Calculated properties

| crystal | symmetry | system | method | remark | result |
|---|---|---|---|---|---|
| CsRbMnBr₄ | P2₁/m | - | r2SCAN+SOC | - | orbital moments (spins along [1 0 0.77], Mn) 0.015 μB; orbital moments (spins along b, Mn) 0.014 μB |
| germanium–Si₀.₅Ge₀.₄₀₆₂₅Sn₀.₀₉₃₇₅ heterointerface (substrate: Ge(001)) | - | - | HSE06+SOC | the electron barrier from the first layer into the second missed its lab check | electron barrier from the first layer into the second -0.140 eV |
| NiVSe₄ | P2/m | - | r2SCAN+SOC | - | magnetic anisotropy constant 0.15 MJ/m³; magnetic anisotropy energy 0.056 meV per magnetic atom |
| SrC₂O₂N₂ | R3c | oxygen on the nitrogen site (O_{N}), 18b site (0.04, 0.13, 0.38), in equilibrium with the compound's decomposition products | r2SCAN with HSE06 band edges | - | formation energy with Fermi level in mid gap 1.72 eV |
| Y₂CoZn | P4/mmm | - | r2SCAN+SOC | - | orbital moments (spins along c, Y) -0.007 μB; orbital moments (spins along a, Y) -0.006 μB |
| Fe₂CoZnN | P4/mmm | - | r2SCAN+SOC | - | magnetic anisotropy constant 2.92 MJ/m³; magnetic anisotropy energy 0.33 meV per magnetic atom; magnetic anisotropy field 5.7 T; magnetic hardness parameter 1.48; bound on the energy product 334 kJ/m³ |
| CrSnGeO6 | P42nm | - | r2SCAN+SOC | - | magnetic anisotropy constant 0.040 MJ/m³; magnetic anisotropy energy 0.023 meV per magnetic atom |
| Ba₃Sr₂In₃ | Immm | - | r²SCAN | - | field gradient Vzz (Sr) 4.81 ×10²¹ V/m²; field gradient's asymmetry (Sr) 0.04; quadrupole coupling size (Sr) 35.5 MHz; highest NQR line (Sr) 5.91 MHz |
| CaSc₂MoO₆ | P1 | - | r2SCAN+U | - | rms displacement at 298 K (Ca, a) 0.076 Å; rms displacement at 298 K (Ca, b) 0.075 Å; rms displacement at 298 K (Ca, c) 0.082 Å; rms displacement at 298 K (Sc, a) 0.065 Å; rms displacement at 298 K (Sc, b) 0.066 Å; rms displacement at 298 K (Sc, c) 0.066 Å |
| CaLaPt₂Si₂ | P3̄m1 | - | r²SCAN | - | daylight through a 10 nm film 37 % |
| Nb3Co8Pt | P3m1 | - | r²SCAN | - | field gradient Vzz (Pt) 1.25 ×10²¹ V/m²; field gradient's asymmetry (Pt) 0.00 |
| Cs₃PdO₂ | Pnnm | - | r2SCAN+rVV10 | - | mean Bader basin volume (Cs) 35.1 Å³; mean Bader basin volume (Pd) 30.9 Å³; mean Bader basin volume (O) 16.5 Å³ |